Computed values

| Formula | Space group | System | Method | Remark | Result |
|---|---|---|---|---|---|
| amorphous In-Ga-O with In:Ga = 1:1 | - | hydroxyl's O at interstitial H (charge -1; with two electrons trapped on metals) | LAK on r²SCAN geometries | such values missed their lab check; a learned potential made the glass; some sites may ionize in a larger cell; some sites aren't minima in HSE06; most sites include a lasting rearrangement of the glass; most sites are probably less stable than at charge +1 | mean abs(C_Q) of ¹⁷O over 7 sites coordinated by 3 In 5.33 MHz; ¹⁷O C_Q magnitude (mean of the 7 sites with 1 In and 1 Ga neighbors) 6.30 MHz |
| monoclinic HfO2 | P21/c | Ca on Hf's site next to interstitial H, charge -1, atom: O with 3 Hf at 2.09 to 2.20 Å and 1 Ca at 2.29 Å, 2.3 Å from the defect | DFT (r2SCAN) | - | ground-state q_Bader(O) -1.35 e; shift in the QTAIM atomic charge of O from its value in the defect-free crystal 0.00 e |
| θ-TaN(0001), with a full layer of NH in the places of the next N | - | C atom (in C3H9Si; bonded to 3 H and Si; one of 3 alike) of the adsorbed product of the step N-H* + SiMe3(NMe2) → N-SiMe3* + HNMe2, coverage 1.12 × 10¹⁴ cm⁻² | r²SCAN+rVV10 | an idealized termination; the program warned about the relaxation's electronic state; the product may have lower forms | C–H bond length 1.09 Å; C–Si bond length 1.89 Å; z − z(top heavy atom of the adsorbate-free surface) 2.7 Å |
| polar orthorhombic (Pca21) HfO2 with Mg on 6.25% of the cation sites and Nb on 12.5% of the cation sites | - | stress-free, single Hf26Nb4Mg2O64 special quasirandom structure, collective polarization reversal through the Pbcm intermediate with oxygen crossing the cation planes | r²SCAN+rVV10 | - | average anion displacement during polarization switching, measured against the cations 0.702 Å; average effective charge carried by an anion during switching -2.02 e |